Calculated properties

r2SCAN gives A15 V3Si ((111) in-plane biaxial strain of +1%, no out-of-plane cell relaxation) a mean NN distance of 2.424 Å, a shortest bond length from Si to its first coordination sphere of 2.632 Å and a first-shell Si bond distance (max.) of 2.633 Å.
r2SCAN predicts that MgLaAlO4 (I4mm) has a calculated density of 5.027 g cm⁻³, a mean NN distance of 1.876 Å, a length of lattice vector a of 3.822 Å, a lattice parameter c of 11.50 Å and a d_avg (Al site to first-shell neighbours) of 1.805 Å.